First-principles data

FeGaAl (P4/nmm), double counting: fixed, bands: r2scan, kelvin: 600 | r2SCAN+DMFT at 600 K with a fixed double counting, paramagnetic | paramagnetic DMFT band gap: 0.0 eV | largest dynamically screened local magnetic moment along a single axis in the paramagnetic phase (DMFT): 0.12 Bohr magnetons | maximum root-mean-square z component of the instantaneous local moment in DMFT: 1.65 Bohr magnetons
MgFeIr (Imma) | r2SCAN+DMFT at 600 K with a fixed double counting, paramagnetic | paramagnetic DMFT band gap: 0.0 eV
MnCo (Pm-3m), double counting: fixed, bands: pbesol, kelvin: 600 | PBEsol+DMFT at 600 K with a fixed double counting, paramagnetic | paramagnetic DMFT band gap: 0.0 eV | long-time μ$_{loc}$ (DMFT): 3.22 Bohr magnetons | maximum root-mean-square z component of the instantaneous local moment in DMFT: 3.46 Bohr magnetons
Ti$_{2}$ZnN MAX phase, double counting: following, bands: r2scan, kelvin: 600 | r2SCAN+DMFT at 600 K, paramagnetic | paramagnetic DMFT band gap: 0.0 eV | m*/m$_{band}$ (DMFT): 1.14 | Sommerfeld coefficient γ per formula unit from DMFT: 4.5 mJ/(mol K²) | long-time μ$_{loc}$ (DMFT): 0.07 Bohr magnetons | instantaneous on-site magnetic moment m$_{inst}$ (DMFT): 1.542 Bohr magnetons
Ti$_{2}$Fe$_{4}$Al$_{3}$ (R-3m), j: 0.95, double counting: fixed, bands: r2scan, kelvin: 600 | r2SCAN+DMFT at 600 K with J = 0.95 eV and a fixed double counting, paramagnetic | paramagnetic DMFT band gap: 0.0 eV | m*/m$_{band}$ (DMFT): 1.40 | Sommerfeld coefficient γ per formula unit from DMFT: 28.1 mJ/(mol K²) | largest dynamically screened local magnetic moment along a single axis in the paramagnetic phase (DMFT): 0.50 Bohr magnetons | maximum root-mean-square z component of the instantaneous local moment in DMFT: 1.72 Bohr magnetons
Ti8Nb (I4/mmm) | PBEsol+DMFT at 600 K with a fixed double counting, paramagnetic | paramagnetic DMFT band gap: 0.0 eV | m*/m$_{band}$ (DMFT): 1.20 | Sommerfeld coefficient γ per formula unit from DMFT: 43.8 mJ/(mol K²) | maximum root-mean-square z component of the instantaneous local moment in DMFT: 1.77 Bohr magnetons | largest dynamically screened local magnetic moment along a single axis in the paramagnetic phase (DMFT): 0.20 Bohr magnetons
Ru$_{5}$ZnSi$_{4}$ (R-3m), double counting: fixed, bands: pbesol, kelvin: 600 | PBEsol+DMFT at 600 K with a fixed double counting, paramagnetic | paramagnetic DMFT band gap: 0.0 eV | m*/m$_{band}$ (DMFT): 1.09 | Sommerfeld coefficient γ per formula unit from DMFT: 6.8 mJ/(mol K²) | long-time μ$_{loc}$ (DMFT): 0.06 Bohr magnetons | instantaneous on-site magnetic moment m$_{inst}$ (DMFT): 1.395 Bohr magnetons
CuNiGe2O6 (P-1), double counting: following, bands: r2scan, kelvin: 600 | r2SCAN+DMFT at 600 K, paramagnetic | paramagnetic DMFT band gap: 4.2 eV | long-time μ$_{loc}$ (DMFT): 1.86 Bohr magnetons | instantaneous on-site magnetic moment m$_{inst}$ (DMFT): 1.894 Bohr magnetons
dititanium carbide (R-3m), double counting: fixed, bands: r2scan, kelvin: 600 | r2SCAN+DMFT at 600 K with a fixed double counting, paramagnetic | paramagnetic DMFT band gap: 0.0 eV | m*/m$_{band}$ (DMFT): 1.14 | largest dynamically screened local magnetic moment along a single axis in the paramagnetic phase (DMFT): 0.10 Bohr magnetons | maximum root-mean-square z component of the instantaneous local moment in DMFT: 1.55 Bohr magnetons
Fe$_{7}$Ni$_{5}$ (P4/mmm), u: 6.6, double counting: fixed, bands: pbesol, kelvin: 600 | PBEsol+DMFT at 600 K with U = 6.6 eV and a fixed double counting, paramagnetic | paramagnetic DMFT band gap: 0.0 eV | largest dynamically screened local magnetic moment along a single axis in the paramagnetic phase (DMFT): 2.19 Bohr magnetons | maximum root-mean-square z component of the instantaneous local moment in DMFT: 2.56 Bohr magnetons
Mn$_{2}$Fe (I4/mmm) | r2SCAN+DMFT at 600 K with a fixed double counting, paramagnetic | paramagnetic DMFT band gap: 0.0 eV | maximum root-mean-square z component of the instantaneous local moment in DMFT: 2.98 Bohr magnetons | long-time μ$_{loc}$ (DMFT): 2.42 Bohr magnetons
Ta$_{2}$BC (Cmcm) | r2SCAN+DMFT at 600 K with a fixed double counting, paramagnetic | paramagnetic DMFT band gap: 0.0 eV | m*/m$_{band}$ (DMFT): 1.05 | Sommerfeld coefficient γ per formula unit from DMFT: 3.0 mJ/(mol K²) | instantaneous on-site magnetic moment m$_{inst}$ (DMFT): 1.652 Bohr magnetons | long-time μ$_{loc}$ (DMFT): 0.08 Bohr magnetons
Heusler Co$_{2}$FeSi, double counting: fixed, kelvin: 600 | r2SCAN+DMFT at 600 K with a fixed double counting, paramagnetic | paramagnetic DMFT band gap: 0.0 eV | largest dynamically screened local magnetic moment along a single axis in the paramagnetic phase (DMFT): 2.50 Bohr magnetons | maximum root-mean-square z component of the instantaneous local moment in DMFT: 2.69 Bohr magnetons
DyNiZn (Pnma), double counting: fixed, bands: pbesol, kelvin: 600 | PBEsol+DMFT at 600 K with a fixed double counting, paramagnetic (remark: 4f levels left out; 4f moments left out) | paramagnetic DMFT band gap: 0.0 eV | m*/m$_{band}$ (DMFT): 1.08 | Sommerfeld coefficient γ per formula unit from DMFT: 4.5 mJ/(mol K²) | largest dynamically screened local magnetic moment along a single axis in the paramagnetic phase (DMFT): 0.03 Bohr magnetons | maximum root-mean-square z component of the instantaneous local moment in DMFT: 0.96 Bohr magnetons
Fe13Ga3 (Pm-3m), double counting: fixed, bands: r2scan, kelvin: 600 | r2SCAN+DMFT at 600 K with a fixed double counting, paramagnetic | paramagnetic DMFT band gap: 0.0 eV | largest dynamically screened local magnetic moment along a single axis in the paramagnetic phase (DMFT): 2.42 Bohr magnetons | maximum root-mean-square z component of the instantaneous local moment in DMFT: 2.68 Bohr magnetons
V$_{3}$Se$_{4}$ (C2/m) | PBEsol+DMFT at 600 K with a fixed double counting, paramagnetic | paramagnetic DMFT band gap: 0.0 eV | instantaneous on-site magnetic moment m$_{inst}$ (DMFT): 2.721 Bohr magnetons | long-time μ$_{loc}$ (DMFT): 2.40 Bohr magnetons
Fe$_{5}$Ni$_{2}$ (C2/m), double counting: fixed, bands: r2scan, kelvin: 600 | r2SCAN+DMFT at 600 K with a fixed double counting, paramagnetic | paramagnetic DMFT band gap: 0.0 eV | largest dynamically screened local magnetic moment along a single axis in the paramagnetic phase (DMFT): 1.99 Bohr magnetons | maximum root-mean-square z component of the instantaneous local moment in DMFT: 2.45 Bohr magnetons
TaMoCo$_{6}$ (P-6m2), double counting: fixed, kelvin: 600 | r2SCAN+DMFT at 600 K with a fixed double counting, paramagnetic | paramagnetic DMFT band gap: 0.0 eV | m*/m$_{band}$ (DMFT): 1.49
Fe$_{6}$GeB$_{2}$ (C2/m), double counting: fixed, bands: r2scan, kelvin: 600 | r2SCAN+DMFT at 600 K with a fixed double counting, paramagnetic | paramagnetic DMFT band gap: 0.0 eV | largest dynamically screened local magnetic moment along a single axis in the paramagnetic phase (DMFT): 2.30 Bohr magnetons | maximum root-mean-square z component of the instantaneous local moment in DMFT: 2.61 Bohr magnetons
Ti6Co7Al16 (Fm-3m) | PBEsol+DMFT at 600 K with a fixed double counting, paramagnetic | paramagnetic DMFT band gap: 0.0 eV | m*/m$_{band}$ (DMFT): 1.31 | Sommerfeld coefficient γ per formula unit from DMFT: 83.3 mJ/(mol K²) | maximum root-mean-square z component of the instantaneous local moment in DMFT: 1.67 Bohr magnetons | long-time μ$_{loc}$ (DMFT): 0.30 Bohr magnetons
YIrSi (Pnma) | r2SCAN+DMFT at 600 K with a fixed double counting, paramagnetic | paramagnetic DMFT band gap: 0.0 eV | m*/m$_{band}$ (DMFT): 1.03 | instantaneous on-site magnetic moment m$_{inst}$ (DMFT): 1.268 Bohr magnetons | long-time μ$_{loc}$ (DMFT): 0.03 Bohr magnetons [measured: band gap = 0 eV (a metal, no gap)]
GaCr$_{3}$S$_{6}$ (I4$_{1}$/amd), double counting: fixed, bands: pbesol, kelvin: 600 | PBEsol+DMFT at 600 K with a fixed double counting, paramagnetic | paramagnetic DMFT band gap: 1.1 eV | largest dynamically screened local magnetic moment along a single axis in the paramagnetic phase (DMFT): 3.06 Bohr magnetons | maximum root-mean-square z component of the instantaneous local moment in DMFT: 3.29 Bohr magnetons
Ti$_{4}$Sn (Imma) | PBEsol+DMFT at 600 K with a fixed double counting, paramagnetic | paramagnetic DMFT band gap: 0.0 eV | m*/m$_{band}$ (DMFT): 1.39 | Sommerfeld coefficient γ per formula unit from DMFT: 24.6 mJ/(mol K²) | maximum root-mean-square z component of the instantaneous local moment in DMFT: 1.73 Bohr magnetons | largest dynamically screened local magnetic moment along a single axis in the paramagnetic phase (DMFT): 0.48 Bohr magnetons
Mn$_{3}$Ga$_{2}$Al$_{2}$ (C2/m) | PBEsol+DMFT at 600 K with a fixed double counting, paramagnetic | paramagnetic DMFT band gap: 0.0 eV | maximum root-mean-square z component of the instantaneous local moment in DMFT: 3.16 Bohr magnetons | largest dynamically screened local magnetic moment along a single axis in the paramagnetic phase (DMFT): 2.83 Bohr magnetons
Ti$_{4}$SiN$_{2}$ (Cmcm) | PBEsol+DMFT at 600 K with a fixed double counting, paramagnetic | paramagnetic DMFT band gap: 0.0 eV | m*/m$_{band}$ (DMFT): 1.18 | Sommerfeld coefficient γ per formula unit from DMFT: 10.7 mJ/(mol K²) | maximum root-mean-square z component of the instantaneous local moment in DMFT: 1.55 Bohr magnetons | largest dynamically screened local magnetic moment along a single axis in the paramagnetic phase (DMFT): 0.11 Bohr magnetons
HfTi$_{2}$MnCo$_{8}$ (R3m) | r2SCAN+DMFT at 600 K with a fixed double counting, paramagnetic | paramagnetic DMFT band gap: 0.0 eV | maximum root-mean-square z component of the instantaneous local moment in DMFT: 3.67 Bohr magnetons | long-time μ$_{loc}$ (DMFT): 3.50 Bohr magnetons
Al2TiN3 (P-3m1), double counting: following, bands: pbesol, kelvin: 600 | PBEsol+DMFT at 600 K, paramagnetic | paramagnetic DMFT band gap: 0.0 eV | m*/m$_{band}$ (DMFT): 1.25 | Sommerfeld coefficient γ per formula unit from DMFT: 3.4 mJ/(mol K²) | long-time μ$_{loc}$ (DMFT): 0.15 Bohr magnetons | instantaneous on-site magnetic moment m$_{inst}$ (DMFT): 1.438 Bohr magnetons
Fe3O4 (Cmcm), u: 5.2, double counting: following, bands: pbesol, kelvin: 600 | PBEsol+DMFT at 600 K with U = 5.2 eV, paramagnetic (remark: probably too wide) | paramagnetic DMFT band gap: 2.56 eV
Y$_{3}$Ni$_{2}$Cu$_{9}$ (Immm) | PBEsol+DMFT at 600 K with a fixed double counting, paramagnetic | paramagnetic DMFT band gap: 0.0 eV | m*/m$_{band}$ (DMFT): 1.09 | Sommerfeld coefficient γ per formula unit from DMFT: 16.0 mJ/(mol K²) | maximum root-mean-square z component of the instantaneous local moment in DMFT: 0.96 Bohr magnetons | largest dynamically screened local magnetic moment along a single axis in the paramagnetic phase (DMFT): 0.05 Bohr magnetons
V$_{2}$Se (P4/nmm) | PBEsol+DMFT at 600 K with a fixed double counting, paramagnetic | paramagnetic DMFT band gap: 0.0 eV | m*/m$_{band}$ (DMFT): 1.31 | Sommerfeld coefficient γ per formula unit from DMFT: 8.6 mJ/(mol K²) | instantaneous on-site magnetic moment m$_{inst}$ (DMFT): 1.913 Bohr magnetons | long-time μ$_{loc}$ (DMFT): 0.30 Bohr magnetons
Mn$_{5}$Co$_{6}$Ga (Cmmm) | PBEsol+DMFT at 600 K with a fixed double counting, paramagnetic | paramagnetic DMFT band gap: 0.0 eV | maximum root-mean-square z component of the instantaneous local moment in DMFT: 3.50 Bohr magnetons | long-time μ$_{loc}$ (DMFT): 3.28 Bohr magnetons
Ti3Zn3C (Fd-3m) | r2SCAN+DMFT at 600 K with a fixed double counting, paramagnetic | paramagnetic DMFT band gap: 0.0 eV | m*/m$_{band}$ (DMFT): 1.18 | Sommerfeld coefficient γ per formula unit from DMFT: 17.2 mJ/(mol K²) | instantaneous on-site magnetic moment m$_{inst}$ (DMFT): 1.609 Bohr magnetons | long-time μ$_{loc}$ (DMFT): 0.16 Bohr magnetons